Computed values

r2SCAN+U gives cubic Cu₆HfO₈ [#225] a formation energy of -1.4 eV/atom.